Calculated properties

Calculations on an O atom (bonded to C; one of 2 alike) of intact adsorbed CoCp(CO)2 on Ir(111), with a quarter layer of O in fcc hollows (2×2) (coverage 0.98 per nm²) with r²SCAN+rVV10 (remark: at best metastable, as a reacted form is lower; a bond of the surface opens) yield an interatomic distance between bonded O and C atoms of 1.18 Å and a vertical distance above the highest heavy atom of the adsorbate-free surface of 1.6 Å.
Calculations on an adsorbed aluminum cluster of 2 atoms on clean TaC(100) (most favorable adsorption geometry found, cluster unreacted with the surface) with GGA-PBEsol (remark: the same calculation in r2SCAN+rVV10 missed its lab check) yield a binding energy per atom relative to isolated adatoms (positive = bound) of 0.27 eV, an energy cost of splitting off one atom as an isolated adatom of 0.54 eV, an excess energy per atom relative to the bulk metal of 0.16 eV and a binding energy per atom relative to free atoms (positive = bound) of 3.64 eV.
Calculations on a Cl atom (in Cl3Si; bonded to Si; Cl-Si 2.01 Å; one of 2 alike) of the adsorbed product of the step Si2Cl6 → SiCl3* + SiCl3* (SiCl3 = trichlorosilyl) on bare rutile TiO2(110) (coverage 0.87 per nm²) with r²SCAN ΔSCF on r²SCAN+rVV10 geometries (remark: its lab check passed, but had no case like this; the product may have lower forms) yield a Cl 2p3/2 core-level binding energy (CLBE, from the surface's pre-adsorption vacuum level, aligned to one measured peak) of 205.41 eV.
With PBEsol on r²SCAN geometries, we obtain for interstitial Ni in amorphous Nb₂O₅ (E_F − E_VBM = E_g/2) (remark: not checked against measurements; a learned potential made the glass) a ground-state charge state of 2 e.
Calculations on the gas-phase reaction AlMe2(SiH3) → AlMe2 + SiH3 with a collision-limit estimate on CCSD(T)//PBE0-D3(BJ) (remark: not checked against measurements) yield a log10 k_∞ (s⁻¹), upper bound, 200 °C of -15.0, a log10 k_∞ (s⁻¹), upper bound, 300 °C of -9.4 and a log10 k_∞ (s⁻¹), upper bound, 400 °C of -5.4.
With HSE06 on r²SCAN geometries, we obtain for a Ga atom (bonded to 4 O; 3.45 Å from the defect) at an O vacancy holding one H (charge +1; as H on metal; the missing O was bonded to 1 In and 2 Ga; nearest metals Ga at 1.9 Å, In at 2.2 Å, Ga at 2.3 Å, Ga at 3.1 Å and Ga at 3.7 Å) in a-In-Ga-O (cation ratio In:Ga = 1:2) (remark: such values missed their lab check; a learned potential made the glass) a gallium-71 quadrupolar coupling C_Q of -10.3 MHz.
Calculations on the aqueous cleavage of the Si-Sb bond of SiF3-SbH2 (a cluster model of antimony-doped silicon) by HF (3 further explicit waters, etchant at 1 mol/L, associative path) with r²SCAN-D4/SMD//B3LYP-D4 (remark: this method missed its lab check; the change with temperature is unreliable) yield a common logarithm of the transition-state theory (TST) rate per bond per second in 1 molar etchant at 80 °C of 3.5.
Calculations on the reaction Si3H8* → SiH3SiH2* + SiH3* on Si-terminated PtSi(011) (axes b < a < c) precovered with 4.4 PF3 per nm² (1.58 nm² cell) with RPBE//rev-vdW-DF2 (remark: the surface itself rearranges; the layer rearranges into a higher form than its reference, and a lower one may exist; an adsorbed state may be short-lived; the layer rearranges into a lower form than its reference; the layer has a lower arrangement that the search missed; the search may have missed a lower arrangement of the layer; only an estimate, as no saddle converged) yield a reverse activation energy relative to the separately adsorbed products of 0.53 eV.
With r²SCAN ΔSCF, we obtain for an In atom (with a share of the trapped electrons; neighbours O at 2.05, 2.19, 2.28 and 2.47 Å; nearest metal In at 2.89 Å; 5.79 Å from the defect) at interstitial H (charge -1; as a hydroxyl; nearest metals In at 2.6 Å, In at 2.7 Å, In at 2.8 Å, Zn at 3.2 Å and In at 3.2 Å) in amorphous oxide with a metal composition of In:Ga:Zn = 4:1:1 (remark: not checked against measurements; a learned potential made the glass; it may ionize in a larger cell; metals trap two of the electrons, and in HSE06 such forms are almost never as stable as charge +1; without the cell's charged background, about 0.2 eV higher per unit of positive charge) an E_B(In 3d) − ⟨E_B(In 3d, defect-free film)⟩ of -0.68 eV.
With GGA-PBEsol, we obtain for a random distribution of Ti on the Si sublattice of Si1 Ti1 (Pnma) (starting from ferromagnetic order, with defects on 12% of silicon positions, or 6.2 out of 100 sites in the crystal) (remark: relaxed without spin) a typical Si–Si NN distance of 2.40 Å, a typical separation of Si from its nearest Ti neighbour of 2.53 Å and a typical Ti–Ti NN distance of 2.74 Å.
Calculations on an O atom (bonded to 2 Ga and 1 Zn; 3.63 Å from the defect) at interstitial H (charge -1; as a hydroxyl; nearest metals Zn at 2.3 Å, Zn at 2.4 Å, Zn at 2.4 Å, Zn at 2.7 Å and Ga at 2.9 Å) in amorphous Ga-Zn oxide (Ga:Zn = 1:2) with r²SCAN (remark: not checked against measurements; a learned potential made the glass; it may ionize in a larger cell; metals trap two of the electrons, and in HSE06 such forms are almost never as stable as charge +1; includes a lasting rearrangement of the glass; without the cell's charged background, about 0.2 eV higher per unit of positive charge; with the core hole its sign may differ) yield a ΔE_B(O 1s, initial state) with respect to the pristine-film O average of 0.29 eV and an O 1s binding energy shift in the initial-state approximation, relative to the same atom without the defect of 0.24 eV.
Calculations on Al(CH3)2 adsorbed on Al-terminated γ-TiAl(110) precovered with 4.4 N(CH3)2 per nm² (cell cross-section 1.37 nm^2) with rev-vdW-DF2 (remark: the layer rearranges into a higher form than its reference, and a lower one may exist) yield a q_ads (Bader) of 0.25 e, a Δφ on adsorption of 0.26 eV and a highest harmonic vibrational frequency of the adsorbate of 3042 cm⁻¹.
With r²SCAN, we obtain for an In atom (bonded to 6 O; 3.59 Å from the defect) at an O vacancy with one H 3.8 Å away (charge -1; as H on metal; the missing O was bonded to 1 Ga and 2 Zn; the metals nearest to the vacant site are In at 1.6 Å, In at 1.8 Å, Zn at 1.9 Å, Zn at 3.5 Å and In at 3.6 Å) in amorphous In-Ga-Zn oxide (In:Ga:Zn = 5:1:3) (remark: not checked against measurements; a learned potential made the glass; it may ionize in a larger cell; metals trap two of the electrons, and in HSE06 such forms are almost never as stable as charge +1; without the cell's charged background, about 0.2 eV higher per unit of positive charge; with the core hole its sign may differ) a ΔE_B(In 1s, initial state) with respect to the pristine-film In average of 0.05 eV and an In 1s binding energy shift in the initial-state approximation, relative to the same atom without the defect of -0.02 eV.
With HSE06 ΔSCF on r²SCAN+rVV10 geometries, we obtain for a C atom (in C6H15O3Ti; bonded to 3 H and C; one of 4 alike) of the adsorbed product of the step O-Ti(OiPr)3* + H2O → O-Ti(OH)(OiPr)2* + iPrOH (earlier: Ti(OiPr)4 binds at O-H and loses OiPr as iPrOH) on amorphous Ta2O5 with 4.7 OH per nm² (coverage 0.79 per nm²) (remark: not checked against measurements; one small patch, and a learned potential made the glass; the surface is metastable, as it has a lower form; the product may have lower forms) a core-level C 1s binding-energy shift (relative to C bonded to 3 H and C in gaseous Ti(OiPr)4) of -1.00 eV.
Calculations on gaseous Mo(EtCp) (name: (ethylcyclopentadienyl)molybdenum) with binary-encounter-Bethe (BEB) theory on G0W0 levels//ωB97X-D3(BJ) (remark: not checked against measurements) yield a Maxwellian electron-impact ionization rate coefficient at T_e = 2 eV of 2.8e-15 m³/s, a Maxwellian electron-impact ionization rate coefficient at T_e = 3 eV of 1.3e-14 m³/s, a Maxwellian electron-impact ionization rate coefficient at T_e = 5 eV of 5.7e-14 m³/s and a Maxwellian electron-impact ionization rate coefficient at T_e = 10 eV of 2.2e-13 m³/s.
Calculations on an O atom (neighbours Zn at 1.96 Å (which has 4 O), In at 2.10 Å (6 O), In at 2.22 Å (5 O); 2.36 Å from the defect) at an O vacancy with one H 4.4 Å away (charge -1; as H on metal; the missing O was bonded to 2 In and 2 Zn; the metals nearest to the vacant site are In at 1.8 Å, In at 2.0 Å, Zn at 2.2 Å, Zn at 3.2 Å and In at 3.5 Å) in a-In-Zn-O (cation ratio In:Zn = 2:1) with r²SCAN ΔSCF (remark: not checked against measurements; a learned potential made the glass; the structure isn't a minimum in HSE06; it may ionize in a larger cell; metals trap two of the electrons, and in HSE06 such forms are almost never as stable as charge +1; without the cell's charged background, about 0.2 eV higher per unit of positive charge) yield an E_B(O 1s) − ⟨E_B(O 1s, defect-free film)⟩ of -1.08 eV.
With DD-RSH-CAM, we obtain for C on Al's site in Al4Sb3As (P-43m) (an ordered alloy) (remark: this method missed its lab check on levels) an emission bandwidth at 300 K for hole capture by a center of charge 0 of 0.22 eV.
Calculations on the O atom (of those within 4 Å) whose 1s level changes most at an O vacancy holding one H (charge +1) in amorphous oxide with a metal composition of In:Ga:Zn = 2:1:2 with r²SCAN ΔSCF (remark: not checked against measurements; a learned potential made the glass; without the cell's charged background, about 0.2 eV higher per unit of positive charge; some sites include a lasting rearrangement of the glass) yield an O 1s core-level shift (CLS) averaged over 21 sites and referenced to the mean O binding energy in the defect-free film of 0.11 eV, an E_b(O 1s, lowest of 21 sites) − E_b(O 1s, defect-free film mean) of -0.48 eV and a XPS binding-energy shift of O 1s from the oxygen average in the defect-free film (highest value among 21 sites) of 0.88 eV.
With transition-state theory with Eckart tunneling on PBE0-D3(BJ)//ωB97X-D3(BJ), we obtain for the gas-phase abstraction Mo((CH3)3CN)2Cl2 + H → Mo((CH3)3CN)2Cl + HCl (remark: not checked against measurements; overstated, as the saddle lies below the reactants) a log10 k_HPL at 100 °C (k in cm³/molecule/s) of -9.2, a log10 k_HPL at 200 °C (k in cm³/molecule/s) of -9.5, a log10 k_HPL at 300 °C (k in cm³/molecule/s) of -9.7 and a log10 k_HPL at 400 °C (k in cm³/molecule/s) of -9.9.
Calculations on Na at the Al position in wurtzite AlN (P6₃mc) (spin magnetic moments of 3 and 2 μB in charge states +1 and 0, respectively) with HISS (remark: the spin is unsure) yield a mass-weighted atomic displacement between the relaxed +1 and 0 charge states of 1.34 amu^½ Å and a largest atom displacement on changing charge state, +1/0 of 0.13 Å.
With r²SCAN with a full core hole, we obtain for an O atom (neighbours Zn at 1.98 Å (which has 4 O), Zn at 1.99 Å (4 O), Zn at 2.00 Å (4 O), In at 2.08 Å (5 O); 2.38 Å from the defect) at an O vacancy (charge +2; the missing O was bonded to 2 In and 2 Zn; nearest metals In at 2.4 Å, Zn at 2.5 Å, Zn at 2.7 Å, In at 2.8 Å and Zn at 2.9 Å) in a-In-Zn-O (cation ratio In:Zn = 1:2) (1 eV smearing, energy calibration from the experimental ZnO peak position) (remark: such values missed their lab check; a learned potential made the glass; includes a lasting rearrangement of the glass) an O K-edge XAS peak position (5th of 5 peaks) of 547.3 eV.
Calculations on Cr at the Al position in Al1 N1 Ti2 (P6₃/mmc) with optB86b-vdW on r²SCAN geometries (remark: not checked against measurements) yield a Cr impurity formation energy, referenced to bulk Cr and bulk Al of 1.81 eV.
Calculations on Zn₂SnO₄ (P₄₁₂₂) with 25% of the Sn sites occupied by Ta (3.1×10²¹ cm⁻³) (neutral dopants in a periodic supercell, undoped r2SCAN lattice parameters, without SOC) with r²SCAN (remark: not checked against measurements) yield a ΔE_V on doping (host-core aligned) of -0.127 eV, a retained spectral weight at the valence band maximum (VBM) of 95 %, a projection of the VBM state onto Ta of 0.4 %, a conduction-band shift ΔE_c relative to the undoped crystal, aligned at the host cores of 0.156 eV, a Bloch spectral weight of the CB edge of 93 % and a projection of the CBM state onto Ta of 1.8 %.
With DD-PBE0 on r²SCAN geometries, we obtain for interstitial Ni in amorphous Hf₂Si₂O₅N₂ (charge q = +1, E_F − E_VBM = E_g/2, mean of the per-cell minimum-energy sites) (remark: not checked against measurements; a learned potential made the glass) a formation energy with μ_Ni set to the energy of an isolated Ni atom of -2.97 eV.